Computed values

- B₃AlP₃As (space group No. 38): HSE12 calculated Eg (direct) 1.125 eV
- Al₃CuRh₂ (space group No. 164): r2SCAN volume per atom 13.2 Å3/atom
- ordered Ge₀.₃₇₅Si₀.₆₂₅ (space group No. 121): SevenNet-0 (machine-learned potential) formation energy from the elements -0.01 eV per atom
- ordered In₀.₂₅Al₀.₇₅N (space group No. 156), +2.4% biaxial strain in the (0001) plane: HSE06 calculated energy gap 2.71 eV
- AlGaInBAsN₃ (space group No. 1): PBEsol (remark: doubtful) directionally averaged hole effective mass (harmonic mean) 0.639 m0
- ordered TaW₀.₅Mo₀.₅P₂ (space group No. 187): PBEsol C33 470.0 GPa, C44 206.6 GPa, Poisson's ratio νH in the Hill approximation 0.250, longitudinal acoustic velocity (polycrystalline average) 6.209 km s⁻¹, transverse wave speed cT in a polycrystalline solid 3.586 km s⁻¹, Debye temperature from elastic constants 482.7 K
- ScNaSe₂ (space group No. 164): HSE06 calculated Eg (direct) 2.998 eV
- AgCuLa₂Ge₂ (space group No. 187): MACE-MPA-0 (machine-learned potential) formation energy from the elements -0.65 eV per atom